Computed values

Task: estimate the r²SCAN result for a Zn atom (neighbours O at 2.00, 2.13, 2.14 and 2.24 Å; nearest metal Zn at 2.81 Å; 1.55 Å from the defect) with the most spin in its sphere at an O vacancy (charge +1; the missing O was bonded to 1 Ga and 3 Zn; nearest metals Zn at 1.6 Å, Zn at 1.7 Å, Zn at 2.4 Å, Ga at 3.1 Å and Ga at 3.3 Å) in amorphous gallium-zinc oxide (1:1 Ga:Zn) (remark: not checked against measurements; a learned potential made the glass; the isotropic part lacks core polarization; this form is never the stable one in HSE06).
Answer: ⁶⁷Zn isotropic hf coupling 330 MHz, smallest-magnitude principal value of the ⁶⁷Zn hyperfine tensor 319 MHz, ⁶⁷Zn hyperfine principal value (intermediate in magnitude) 320 MHz and ⁶⁷Zn HFC tensor principal value of greatest magnitude 350 MHz

Task: estimate the LAK on r2SCAN geometries result for a Zn atom (neighbours O at 1.93, 1.98, 2.01 and 2.11 Å; H at 1.67 Å; nearest metal In at 2.95 Å; 1.67 Å from the defect) at interstitial H (charge 0; as H on metal; nearest metals Zn at 1.7 Å, Zn at 1.7 Å, Zn at 2.4 Å, Zn at 2.5 Å and Zn at 2.9 Å) in amorphous indium-zinc oxide (1:5 In:Zn) (remark: a learned potential made the glass; the structure isn't a minimum in HSE06; the isotropic part lacks core polarization; this form is never the stable one in HSE06).
Answer: ⁶⁷Zn isotropic hf coupling -44.8 MHz, smallest-magnitude principal value of the ⁶⁷Zn hyperfine tensor -24.2 MHz, ⁶⁷Zn hyperfine principal value (intermediate in magnitude) -48.7 MHz and ⁶⁷Zn HFC tensor principal value of greatest magnitude -61.4 MHz

Q: What does r²SCAN give for a Zn atom (neighbours O at 1.97, 1.98, 1.99, 2.20 and 2.33 Å; nearest metal Ga at 2.90 Å; 4.15 Å from the defect) at an O vacancy holding one H (charge 0; as H on metal; the missing O was bonded to 2 Ga and 1 Zn; nearest metals Ga at 1.7 Å, Ga at 1.8 Å, Zn at 2.4 Å, Ga at 2.9 Å and Ga at 3.1 Å) in amorphous Ga-Zn oxide (Ga:Zn = 5:1) (remark: not checked against measurements; a learned potential made the glass; the isotropic part lacks core polarization; this form is never the stable one in HSE06)?
A: The ⁶⁷Zn isotropic hf coupling is 9.3 MHz, the smallest-magnitude principal value of the ⁶⁷Zn hyperfine tensor is 8.5 MHz, the ⁶⁷Zn hyperfine principal value (intermediate in magnitude) is 8.7 MHz and the ⁶⁷Zn HFC tensor principal value of greatest magnitude is 10.7 MHz.

Q: What does HSE06 on r2SCAN geometries give for a Zn atom (neighbours O at 1.97, 1.99, 2.02 and 2.09 Å; nearest metal Ga at 2.92 Å; 3.9 Å from the defect) at an O vacancy (charge +1; the missing O was bonded to 1 In, 1 Ga and 1 Zn; nearest metals Ga at 1.6 Å, Zn at 2.4 Å, In at 3.3 Å, Zn at 3.3 Å and Zn at 3.4 Å) in low-density a-InGaZnO4 (ρ = 5.24 g/cm³) (remark: not checked against measurements; a learned potential made the glass; the isotropic part lacks core polarization; this form is never the stable one in HSE06)?
A: The ⁶⁷Zn isotropic hf coupling is 15.5 MHz, the smallest-magnitude principal value of the ⁶⁷Zn hyperfine tensor is 14.9 MHz, the ⁶⁷Zn hyperfine principal value (intermediate in magnitude) is 15.4 MHz and the ⁶⁷Zn HFC tensor principal value of greatest magnitude is 16.0 MHz.

Q: What does r²SCAN give for a Zn atom (neighbours O at 1.94, 1.95 and 1.96 Å; H at 1.75 Å; nearest metal Ga at 2.88 Å; 1.75 Å from the defect) at interstitial H (charge 0; as H on metal; nearest metals Zn at 1.7 Å, Zn at 1.7 Å, Ga at 2.8 Å, Zn at 2.8 Å and Zn at 3.1 Å) in non-crystalline In–Ga–Zn oxide with [In]:[Ga]:[Zn] = 1:3:6 (remark: a learned potential made the glass; the structure isn't a minimum in HSE06; the isotropic part lacks core polarization; this form is never the stable one in HSE06)?
A: The ⁶⁷Zn isotropic hf coupling is -27.9 MHz, the smallest-magnitude principal value of the ⁶⁷Zn hyperfine tensor is -12.3 MHz, the ⁶⁷Zn hyperfine principal value (intermediate in magnitude) is -34.9 MHz and the ⁶⁷Zn HFC tensor principal value of greatest magnitude is -36.5 MHz.

Q: What does r²SCAN give for a Zn atom (neighbours O at 1.92, 1.96, 1.97 and 1.99 Å; H at 1.77 Å; nearest metal Ga at 2.91 Å; 1.77 Å from the defect) at an O vacancy holding two H (charge +1; as two H on metals; the missing O was bonded to 2 Ga and 2 Zn; nearest metals Ga at 2.2 Å, Zn at 2.4 Å, Ga at 2.4 Å, Zn at 2.6 Å and Ga at 3.6 Å) in amorphous gallium-zinc oxide (2:1 Ga:Zn) (remark: a learned potential made the glass; the isotropic part lacks core polarization; this form is never the stable one in HSE06)?
A: The ⁶⁷Zn isotropic hf coupling is -38.8 MHz, the smallest-magnitude principal value of the ⁶⁷Zn hyperfine tensor is -23.8 MHz, the ⁶⁷Zn hyperfine principal value (intermediate in magnitude) is -37.4 MHz and the ⁶⁷Zn HFC tensor principal value of greatest magnitude is -55.1 MHz.

Task: estimate the r²SCAN result for a Zn atom (neighbours O at 1.94, 1.99, 2.07 and 2.08 Å; H at 1.86 Å; nearest metal Zn at 2.90 Å; 1.86 Å from the defect) at an O vacancy holding two H (charge +1; as two H on metals; the missing O was bonded to 1 Ga and 2 Zn; nearest metals Ga at 1.9 Å, Zn at 2.0 Å, Zn at 2.2 Å, Zn at 3.2 Å and Ga at 3.3 Å) in non-crystalline In–Ga–Zn oxide with [In]:[Ga]:[Zn] = 1:1:2 (remark: a learned potential made the glass; the structure isn't a minimum in HSE06; the isotropic part lacks core polarization; this form is never the stable one in HSE06).
Answer: ⁶⁷Zn isotropic hf coupling -30.4 MHz, smallest-magnitude principal value of the ⁶⁷Zn hyperfine tensor -18.4 MHz, ⁶⁷Zn hyperfine principal value (intermediate in magnitude) -33.6 MHz and ⁶⁷Zn HFC tensor principal value of greatest magnitude -39.1 MHz

Task: estimate the LAK on r2SCAN geometries result for a Zn atom (neighbours O at 1.97, 1.99, 2.02, 2.13 and 2.25 Å; nearest metal Zn at 2.94 Å; 4.89 Å from the defect) at interstitial H (charge 0; as H on metal; nearest metals Zn at 1.7 Å, Zn at 1.8 Å, Zn at 3.0 Å, Zn at 3.1 Å and Zn at 3.3 Å) in amorphous gallium-zinc oxide (1:5 Ga:Zn) (remark: a learned potential made the glass; the isotropic part lacks core polarization; this form is never the stable one in HSE06).
Answer: ⁶⁷Zn isotropic hf coupling -6.2 MHz, smallest-magnitude principal value of the ⁶⁷Zn hyperfine tensor -3.4 MHz, ⁶⁷Zn hyperfine principal value (intermediate in magnitude) -7.2 MHz and ⁶⁷Zn HFC tensor principal value of greatest magnitude -8.0 MHz

Task: estimate the LAK on r2SCAN geometries result for a Zn atom (neighbours O at 1.94, 2.03 and 2.07 Å; H at 1.72 and 1.77 Å; nearest metal Zn at 2.82 Å; 1.72 Å from the defect) at an O vacancy holding two H (charge +1; as two H on metals; the missing O was bonded to 4 In and 1 Zn; nearest metals Zn at 1.9 Å, In at 2.4 Å, In at 2.6 Å, In at 2.8 Å and In at 2.8 Å) in amorphous indium-zinc oxide (5:1 In:Zn) (remark: a learned potential made the glass; the structure isn't a minimum in HSE06; the isotropic part lacks core polarization; this form is never the stable one in HSE06).
Answer: ⁶⁷Zn isotropic hf coupling -55.7 MHz, smallest-magnitude principal value of the ⁶⁷Zn hyperfine tensor -40.9 MHz, ⁶⁷Zn hyperfine principal value (intermediate in magnitude) -57.3 MHz and ⁶⁷Zn HFC tensor principal value of greatest magnitude -69.1 MHz

Task: estimate the r²SCAN result for a Zn atom (neighbours O at 2.01, 2.02, 2.02 and 2.11 Å; H at 1.80 Å; nearest metal Zn at 2.77 Å; 1.8 Å from the defect) at interstitial H (charge 0; as H on metal; nearest metals Zn at 1.8 Å, Zn at 1.8 Å, Zn at 2.4 Å, Zn at 3.0 Å and Zn at 3.1 Å) in amorphous In-Zn oxide (In:Zn = 1:3) (remark: a learned potential made the glass; the structure isn't a minimum in HSE06; the isotropic part lacks core polarization; this form is never the stable one in HSE06).
Answer: ⁶⁷Zn isotropic hf coupling -15.3 MHz, smallest-magnitude principal value of the ⁶⁷Zn hyperfine tensor -2.0 MHz, ⁶⁷Zn hyperfine principal value (intermediate in magnitude) -17.0 MHz and ⁶⁷Zn HFC tensor principal value of greatest magnitude -26.8 MHz

Task: estimate the r²SCAN result for a Zn atom (neighbours O at 1.87, 1.93, 1.96 and 1.99 Å; nearest metal In at 3.05 Å; 3.72 Å from the defect) at interstitial H (charge 0; as H on metal; nearest metals Zn at 1.7 Å, In at 2.1 Å, Zn at 2.6 Å, In at 2.8 Å and In at 3.0 Å) in amorphous In-Ga-Zn oxide (In:Ga:Zn = 2:1:1) (remark: a learned potential made the glass; the structure isn't a minimum in HSE06; the isotropic part lacks core polarization; this form is never the stable one in HSE06).
Answer: ⁶⁷Zn isotropic hf coupling -7.9 MHz, smallest-magnitude principal value of the ⁶⁷Zn hyperfine tensor -5.2 MHz, ⁶⁷Zn hyperfine principal value (intermediate in magnitude) -8.0 MHz and ⁶⁷Zn HFC tensor principal value of greatest magnitude -10.5 MHz

Q: What does HSE06 on r2SCAN geometries give for a Zn atom (neighbours O at 1.96, 1.99, 2.01 and 2.04 Å; nearest metal Zn at 2.80 Å; 2.01 Å from the defect) at an O vacancy (charge +1; the missing O was bonded to 2 In and 2 Zn; nearest metals Zn at 2.0 Å, In at 2.0 Å, In at 2.4 Å, Zn at 2.8 Å and In at 3.4 Å) in non-crystalline In–Ga–Zn oxide with [In]:[Ga]:[Zn] = 2:1:3 (remark: not checked against measurements; a learned potential made the glass; it may ionize in a larger cell; the isotropic part lacks core polarization; this form is never the stable one in HSE06)?
A: The ⁶⁷Zn isotropic hf coupling is 17.9 MHz, the smallest-magnitude principal value of the ⁶⁷Zn hyperfine tensor is 16.0 MHz, the ⁶⁷Zn hyperfine principal value (intermediate in magnitude) is 17.3 MHz and the ⁶⁷Zn HFC tensor principal value of greatest magnitude is 20.5 MHz.

Task: estimate the r²SCAN result for a Zn atom (neighbours O at 1.97, 1.98, 2.15 and 2.20 Å; nearest metal In at 3.06 Å; 2.03 Å from the defect) at an O vacancy (charge +1; the missing O was bonded to 3 In and 1 Zn; nearest metals Zn at 2.0 Å, In at 2.1 Å, In at 2.6 Å, In at 3.1 Å and Zn at 3.6 Å) in non-crystalline In–Ga–Zn oxide with [In]:[Ga]:[Zn] = 4:2:3 (remark: not checked against measurements; a learned potential made the glass; it may ionize in a larger cell; the isotropic part lacks core polarization; this form is never the stable one in HSE06).
Answer: ⁶⁷Zn isotropic hf coupling 79.9 MHz, smallest-magnitude principal value of the ⁶⁷Zn hyperfine tensor 77.5 MHz, ⁶⁷Zn hyperfine principal value (intermediate in magnitude) 78.4 MHz and ⁶⁷Zn HFC tensor principal value of greatest magnitude 83.8 MHz

Task: estimate the LAK on r2SCAN geometries result for a Zn atom (neighbours O at 1.95, 1.99, 2.00 and 2.05 Å; H at 1.69 Å; nearest metal Zn at 2.96 Å; 1.69 Å from the defect) at interstitial H (charge 0; as H on metal; nearest metals Zn at 1.7 Å, In at 2.0 Å, Zn at 3.1 Å, In at 3.2 Å and Ga at 3.3 Å) in non-crystalline In–Ga–Zn oxide with [In]:[Ga]:[Zn] = 2:1:2 (remark: a learned potential made the glass; the structure isn't a minimum in HSE06; the isotropic part lacks core polarization; this form is never the stable one in HSE06).
Answer: ⁶⁷Zn isotropic hf coupling -52.7 MHz, smallest-magnitude principal value of the ⁶⁷Zn hyperfine tensor -31.0 MHz, ⁶⁷Zn hyperfine principal value (intermediate in magnitude) -52.1 MHz and ⁶⁷Zn HFC tensor principal value of greatest magnitude -75.0 MHz

Q: What does HSE06 on r2SCAN geometries give for a Zn atom (neighbours O at 1.84, 1.85 and 1.94 Å; nearest metal Zn at 2.74 Å; 2.49 Å from the defect) at an O vacancy (charge +1; the missing O was bonded to 1 Ga and 2 Zn; nearest metals Zn at 1.7 Å, Ga at 1.9 Å, Zn at 2.5 Å, Zn at 3.4 Å and Zn at 3.4 Å) in amorphous gallium-zinc oxide (1:2 Ga:Zn) (remark: not checked against measurements; a learned potential made the glass; the isotropic part lacks core polarization; this form is never the stable one in HSE06)?
A: The ⁶⁷Zn isotropic hf coupling is -4.2 MHz, the smallest-magnitude principal value of the ⁶⁷Zn hyperfine tensor is -2.9 MHz, the ⁶⁷Zn hyperfine principal value (intermediate in magnitude) is -4.6 MHz and the ⁶⁷Zn HFC tensor principal value of greatest magnitude is -5.1 MHz.

Task: estimate the r²SCAN result for a Zn atom (neighbours O at 1.87, 1.94 and 2.00 Å; nearest metal In at 2.96 Å; 2.36 Å from the defect) at an O vacancy holding one H (charge 0; as H on metal; the missing O was bonded to 3 In; nearest metals In at 1.7 Å, Zn at 2.4 Å, In at 2.5 Å, Zn at 2.5 Å and Zn at 3.2 Å) in amorphous In-Zn oxide (In:Zn = 2:1) (remark: not checked against measurements; a learned potential made the glass; the structure isn't a minimum in HSE06; it may ionize in a larger cell; the isotropic part lacks core polarization; this form is never the stable one in HSE06).
Answer: ⁶⁷Zn isotropic hf coupling -13.5 MHz, smallest-magnitude principal value of the ⁶⁷Zn hyperfine tensor -6.8 MHz, ⁶⁷Zn hyperfine principal value (intermediate in magnitude) -14.2 MHz and ⁶⁷Zn HFC tensor principal value of greatest magnitude -19.5 MHz

Q: What does r²SCAN give for a Zn atom (neighbours O at 1.88, 1.93, 1.98 and 2.07 Å; nearest metal Zn at 2.74 Å; 4.34 Å from the defect) at interstitial H (charge 0; as H on metal; nearest metals Zn at 1.7 Å, Zn at 2.0 Å, Zn at 2.5 Å, In at 2.6 Å and Zn at 3.0 Å) in non-crystalline In–Ga–Zn oxide with [In]:[Ga]:[Zn] = 5:1:6 (remark: a learned potential made the glass; the structure isn't a minimum in HSE06; the isotropic part lacks core polarization; this form is never the stable one in HSE06)?
A: The ⁶⁷Zn isotropic hf coupling is -11.0 MHz, the smallest-magnitude principal value of the ⁶⁷Zn hyperfine tensor is -5.6 MHz, the ⁶⁷Zn hyperfine principal value (intermediate in magnitude) is -12.4 MHz and the ⁶⁷Zn HFC tensor principal value of greatest magnitude is -15.0 MHz.

Q: What does LAK on r2SCAN geometries give for a Zn atom (neighbours O at 1.95, 1.98 and 1.99 Å; nearest metal Zn at 2.65 Å; 2.04 Å from the defect) at an O vacancy holding one H (charge 0; as H on metal; the missing O was bonded to 1 In and 3 Zn; nearest metals Zn at 2.0 Å, Zn at 2.2 Å, Zn at 2.3 Å, In at 2.4 Å and Zn at 2.7 Å) in amorphous indium-zinc oxide (1:2 In:Zn) (remark: not checked against measurements; a learned potential made the glass; it may ionize in a larger cell; the isotropic part lacks core polarization; this form is never the stable one in HSE06)?
A: The ⁶⁷Zn isotropic hf coupling is 234 MHz, the smallest-magnitude principal value of the ⁶⁷Zn hyperfine tensor is 221 MHz, the ⁶⁷Zn hyperfine principal value (intermediate in magnitude) is 224 MHz and the ⁶⁷Zn HFC tensor principal value of greatest magnitude is 256 MHz.

Q: What does HSE06 on r2SCAN geometries give for a Zn atom (neighbours O at 1.88, 1.90 and 2.05 Å; nearest metal In at 2.90 Å; 1.92 Å from the defect) at an O vacancy holding one H (charge 0; as H on metal; the missing O was bonded to 2 In, 1 Ga and 1 Zn; nearest metals Zn at 1.9 Å, In at 1.9 Å, Zn at 2.7 Å, In at 2.7 Å and In at 3.5 Å) in amorphous In-Ga-Zn oxide (In:Ga:Zn = 4:1:1) (remark: not checked against measurements; a learned potential made the glass; it may ionize in a larger cell; the isotropic part lacks core polarization; this form is never the stable one in HSE06)?
A: The ⁶⁷Zn isotropic hf coupling is 213 MHz, the smallest-magnitude principal value of the ⁶⁷Zn hyperfine tensor is 202 MHz, the ⁶⁷Zn hyperfine principal value (intermediate in magnitude) is 205 MHz and the ⁶⁷Zn HFC tensor principal value of greatest magnitude is 232 MHz.

Task: estimate the HSE06 on r2SCAN geometries result for a Zn atom (neighbours O at 1.90, 1.94 and 2.04 Å; nearest metal Ga at 2.87 Å; 1.99 Å from the defect) at an O vacancy (charge +1; the missing O was bonded to 1 In, 1 Ga and 2 Zn; nearest metals Ga at 1.8 Å, Zn at 2.0 Å, In at 2.5 Å, Zn at 2.6 Å and Ga at 3.2 Å) in amorphous In-Ga-Zn oxide (In:Ga:Zn = 1:1:4) (remark: not checked against measurements; a learned potential made the glass; the isotropic part lacks core polarization; this form is never the stable one in HSE06).
Answer: ⁶⁷Zn isotropic hf coupling 71.3 MHz, smallest-magnitude principal value of the ⁶⁷Zn hyperfine tensor 62.4 MHz, ⁶⁷Zn hyperfine principal value (intermediate in magnitude) 65.8 MHz and ⁶⁷Zn HFC tensor principal value of greatest magnitude 85.5 MHz

Q: What does LAK on r2SCAN geometries give for a Zn atom (neighbours O at 1.87, 1.91 and 2.01 Å; nearest metal Ga at 3.11 Å; 2.41 Å from the defect) at an O vacancy (charge +1; the missing O was bonded to 1 In, 2 Ga and 1 Zn; nearest metals Ga at 1.8 Å, In at 2.4 Å, Ga at 2.4 Å, Zn at 2.4 Å and Ga at 3.5 Å) in non-crystalline In–Ga–Zn oxide with [In]:[Ga]:[Zn] = 1:2:1 (remark: not checked against measurements; a learned potential made the glass; the isotropic part lacks core polarization; this form is never the stable one in HSE06)?
A: The ⁶⁷Zn isotropic hf coupling is 6.1 MHz, the smallest-magnitude principal value of the ⁶⁷Zn hyperfine tensor is 3.5 MHz, the ⁶⁷Zn hyperfine principal value (intermediate in magnitude) is 4.6 MHz and the ⁶⁷Zn HFC tensor principal value of greatest magnitude is 10.2 MHz.

Task: estimate the r²SCAN result for a Zn atom (neighbours O at 1.98, 2.00, 2.01, 2.08 and 2.47 Å; H at 1.70 Å; nearest metal Zn at 2.89 Å; 1.7 Å from the defect) at interstitial H (charge 0; as H on metal; nearest metals Zn at 1.7 Å, In at 2.1 Å, In at 2.4 Å, In at 3.0 Å and In at 3.3 Å) in amorphous indium-zinc oxide (1:1 In:Zn) (remark: a learned potential made the glass; the structure isn't a minimum in HSE06; the isotropic part lacks core polarization; this form is never the stable one in HSE06).
Answer: ⁶⁷Zn isotropic hf coupling -65.1 MHz, smallest-magnitude principal value of the ⁶⁷Zn hyperfine tensor -50.5 MHz, ⁶⁷Zn hyperfine principal value (intermediate in magnitude) -57.7 MHz and ⁶⁷Zn HFC tensor principal value of greatest magnitude -87.0 MHz

Task: estimate the HSE06 on r2SCAN geometries result for a Zn atom (neighbours O at 1.99, 2.01, 2.02 and 2.05 Å; nearest metal Zn at 3.13 Å; 2.4 Å from the defect) at interstitial H (charge 0; as H on metal; nearest metals In at 1.9 Å, Ga at 2.0 Å, Zn at 2.4 Å, In at 3.5 Å and Zn at 3.6 Å) in amorphous In-Ga-Zn oxide (In:Ga:Zn = 3:1:1) (remark: a learned potential made the glass; the structure isn't a minimum in HSE06; the isotropic part lacks core polarization; this form is never the stable one in HSE06).
Answer: ⁶⁷Zn isotropic hf coupling -15.3 MHz, smallest-magnitude principal value of the ⁶⁷Zn hyperfine tensor -15.0 MHz, ⁶⁷Zn hyperfine principal value (intermediate in magnitude) -15.3 MHz and ⁶⁷Zn HFC tensor principal value of greatest magnitude -15.4 MHz

Task: estimate the HSE06 on r2SCAN geometries result for a Zn atom (neighbours O at 1.90, 1.94 and 2.06 Å; H at 1.62 Å; nearest metal Ga at 2.99 Å; 1.62 Å from the defect) at interstitial H (charge 0; as H on metal; nearest metals Zn at 1.6 Å, In at 2.2 Å, Ga at 2.5 Å, Ga at 3.1 Å and Ga at 3.2 Å) in non-crystalline In–Ga–Zn oxide with [In]:[Ga]:[Zn] = 1:3:2 (remark: a learned potential made the glass; the structure isn't a minimum in HSE06; the isotropic part lacks core polarization; this form is never the stable one in HSE06).
Answer: ⁶⁷Zn isotropic hf coupling 24.9 MHz, smallest-magnitude principal value of the ⁶⁷Zn hyperfine tensor 17.7 MHz, ⁶⁷Zn hyperfine principal value (intermediate in magnitude) 18.5 MHz and ⁶⁷Zn HFC tensor principal value of greatest magnitude 38.6 MHz